Computed values

[rev-vdW-DF2] hexagonal Ga2Sb in P6_3/mmc: computed band gap Eg = 0.00 eV
[MACE-MPA-0 (machine-learned potential)] Mg3ZnS3Se in P3m1 (remark: without LO-TO splitting): highest phonon wavenumber at q = 0 (without LO–TO splitting) = 370 cm-1
[DFT-PBEsol] rhombohedral Y2ZnFe3 in R-3m: ΔEf = -0.09 eV/atom
[DFT-PBEsol] monoclinic ordered Mg0.5Hg0.5Te in C2/m: polycrystalline shear modulus in the Voigt-Reuss-Hill approximation = 10.78 GPa, E_VRH = 27.77 GPa, isotropic Poisson ratio (VRH) = 0.288, aggregate compressional wave velocity VP = 2.285 km s⁻¹, shear sound speed (polycrystalline) = 1.247 km s⁻¹, Debye temperature derived from elastic moduli = 135.2 K
[PET-OMAD-S (machine-learned potential)] trigonal Ga6As5N in P31m: aggregate compressional wave velocity VP = 4.854 km s⁻¹, shear sound speed (polycrystalline) = 2.717 km s⁻¹, Debye temperature derived from elastic moduli = 330.1 K
[DFT-r2SCAN] rhombohedral NiGeSb in R-3m, in the unit cell of NiSnSb: N(E) within ~0.2 eV of EF = 0.573 states/eV per atom, isotropically averaged Drude plasma energy = 5.603 eV, bare in-plane plasma frequency ωp,ab = 5.462 eV, Drude ħω_p (c-axis component) = 5.877 eV, ⟨ρλ⟩ (orientational average) = 10.90 10⁻¹⁶ Ω m², in-plane ρ0 × λ (⊥ c) = 11.33 10⁻¹⁶ Ω m²
[HSE06+D3(BJ)] trigonal HfZrTiSe6 in P3m1: computed minimum vertical band gap = 0.623 eV
[DFT-PBEsol] rhombohedral rubidium hexafluororuthenate(V) (RbRuF6) in R-3m: magnetic moment per atom = 0.38 Bohr magnetons per atom
[r2SCAN-L] InAlGa2P3As in Pm: volume per atom = 22.3 Å^3/atom
[DFT-HSE06] rhombohedral Pd3S2 in R32: min. optical phonon freq. at Γ (imag. as negative) = 112.7 cm-1
[DFT-r2SCAN] tetragonal IrIn6 in P4/mmm, (001) plane strained biaxially by -3%: volume per atom = 23.5 Å^3/atom
[HSE12s] tetragonal aluminum orthoniobate (AlNbO4) in I4_1md: bulk modulus K = 243 GPa